Within HSE06, orthorhombic ordered Sn0.5Si0.5O2 (Cmmm) is found to have a calculated energy band gap of 3.59 eV. Sn3PtS7Se (R3m) was studied in HSE06@PBE, where its calculated energy band gap equals 1.46 eV. Within AM05, cubic Ca1 Ga2 (Fd-3m) is found to have a calculated energy band gap of 0.00 eV. Within PBE, monoclinic Cs1 Lu1 O8 S2 (C2/m) ((100) plane strained biaxially by +1.5%) is found to have a calculated energy band gap of 5.50 eV. Within PBE, orthorhombic Ag1 As1 I1 Sb1 (Pmc2_1) is found to have a calculated energy band gap of 0.00 eV. Within PBE, cubic ordered Ta0.5Nb0.5W (F-43m) is found to have a calculated energy band gap of 0.00 eV. Within PBE, rhombohedral Al2 Ba1 O6 Sn1 (R32) (P = 1.5 GPa) is found to have a calculated energy band gap of 0.31 eV. trigonal S4 Se2 Sn3 (P-3m1) was studied in PBE+D3(BJ), where its calculated energy band gap equals 0.78 eV. Within PBEsol, TiTaAl6 (Cmmm) (-2% biaxial strain in the (001) plane) is found to have a calculated energy band gap of 0.00 eV. Within r2SCAN, trigonal Cd1 Mg1 O6 Zn4 (P3m1) is found to have a calculated energy band gap of 0.76 eV. Cd2TeSe (Cm) (+3% uniaxial strain along [010]) was studied in r²SCAN+D3(BJ), where its calculated energy band gap equals 0.90 eV. Within PBEsol, orthorhombic Ag1 Co1 Cu2 (Pmmm) is found to have a calculated energy band gap of 0.00 eV. rhombohedral As1 Ga1 P2 S6 (R3) (fixed GaAsP2Se6 cell) was studied in rVV10, where its calculated energy band gap equals 0.98 eV. PbSiGe2 (Pm) (P1 order with 67% unlike pairs) was studied in HSEsol, where its calculated energy band gap equals 0.00 eV. orthorhombic Hg1 O2 Pb1 (Pmma) was studied in PBE+D3(BJ), where its calculated energy band gap equals 0.00 eV. Within PBE, rhombohedral CdSnO3 (cadmium metastannate) (R32) ((11-20) plane strained biaxially by +3%, remaining dimensions unchanged) is found to have a calculated energy band gap of 0.22 eV. As measured, unstrained CdSnO3 (perovskite) has a band gap of 3.0 eV.